Simulation summary

1. VTaCu6S8 (P-4m2): DFT (PBEsol) ΔHf -0.64 eV per atom